First-principles data

Al16 Cu1 Pd6 Sc6 (Fm3̄m) by r2SCAN => shear modulus μ 67 GPa, modulus of elasticity 168 GPa
indium antimonate (InSbO₄) (P2/c) by r2SCAN => shear modulus μ 79 GPa, modulus of elasticity 207 GPa
Hf2ZrGeO8 (I-42m) by r2SCAN => shear modulus μ 45 GPa, modulus of elasticity 126 GPa
Nb5 Te4 W1 (Cmmm) by r2SCAN+rVV10 => shear modulus μ 34 GPa, modulus of elasticity 86 GPa
thallium(I) hexafluorosilicate (Tl₂SiF₆) (P3̄m1) by r2SCAN => shear modulus μ 9.3 GPa, modulus of elasticity 25.3 GPa
NaCaSiTe3 (C2/m) by r2SCAN => shear modulus μ 13 GPa, modulus of elasticity 33 GPa
Al2 Hg1 Se3 Te1 (P1) by r2SCAN+rVV10 => shear modulus μ 20 GPa, modulus of elasticity 52 GPa
Dy1 Ru1 Si2 (P2₁/m) by r2SCAN => shear modulus μ 65 GPa, modulus of elasticity 169 GPa
Au3 Pb7 Pt7 Sc3 Sn3 Th3 Zr4 (R3m) by r2SCAN+rVV10 => shear modulus μ 51 GPa, modulus of elasticity 133 GPa
ScSn (Cmcm) by r2SCAN => shear modulus μ 32 GPa, modulus of elasticity 85 GPa
Cu3 Er8 Os5 (Pm3̄m) by r2SCAN => shear modulus μ 58 GPa, modulus of elasticity 151 GPa
Ge1 Mn1 Ti1 (Pnma) by r2SCAN => shear modulus μ 81 GPa, modulus of elasticity 198 GPa
Bi1 Hf2 (P6₃/mmc) by PBEsol => shear modulus μ 23 GPa, modulus of elasticity 64 GPa
Rh5 Si3 (Pbam) by r2SCAN => shear modulus μ 82 GPa, modulus of elasticity 217 GPa
As9 B1 Fe1 Ga7 O36 (C2) by r2SCAN+U => shear modulus μ 24 GPa, modulus of elasticity 60 GPa
Bi1 In2 Te4 (I4/m) by r2SCAN+rVV10 => shear modulus μ 14 GPa, modulus of elasticity 33 GPa